{"formula": "a-InGaZnO4 (cooling rate 3 K/ps)", "case": "In atom (bonded to 5 O; 3.94 Å from the defect) at interstitial H (charge +1; as a hydroxyl; nearest metals Zn at 2.4 Å, Zn at 2.4 Å, In at 2.5 Å, Ga at 2.6 Å and Ga at 2.9 Å)", "xc": "HSE06 on r2SCAN geometries", "remark": "such values missed their lab check, which had only other elements; a learned potential made the glass; includes a lasting rearrangement of the glass", "quadrupole coupling C_Q of ¹¹⁵In [MHz]": -154}
{"formula": "amorphous multicomponent oxide with In, Ga and Zn cations in a mole ratio of 2:1:1", "case": "In atom (neighbours O at 2.05, 2.06, 2.25 and 2.47 Å; H at 1.79 Å; nearest metal In at 3.05 Å; 1.79 Å from the defect) at an O vacancy holding two H (charge 0; as two H on metals; the missing O was bonded to 4 In; nearest metals In at 1.9 Å, In at 2.4 Å, In at 2.6 Å, In at 3.5 Å and In at 3.6 Å)", "xc": "LAK on r2SCAN geometries", "remark": "such values missed their lab check, which had only other elements; a learned potential made the glass; includes a lasting rearrangement of the glass", "quadrupole coupling C_Q of ¹¹⁵In [MHz]": -316, "field-gradient asymmetry η": 0.87}
{"formula": "amorphous In-Ga-Zn oxide (In:Ga:Zn = 4:1:1)", "case": "In atom (bonded to 6 O at 2.05 to 2.35 Å), defect-free, quenched sample 2", "xc": "r2SCAN meta-GGA", "remark": "such values missed their lab check, which had only other elements; a learned potential made the glass; the sign means little, as η is near 1", "quadrupole coupling C_Q of ¹¹⁵In [MHz]": -224, "field-gradient asymmetry η": 0.94}
{"formula": "amorphous multicomponent oxide with In, Ga and Zn cations in a mole ratio of 3:1:1", "case": "In atom (bonded to 5 O at 2.06 to 2.34 Å), defect-free, quenched sample 4", "xc": "HSE06 on r2SCAN geometries", "remark": "such values missed their lab check, which had only other elements; a learned potential made the glass", "quadrupole coupling C_Q of ¹¹⁵In [MHz]": 210}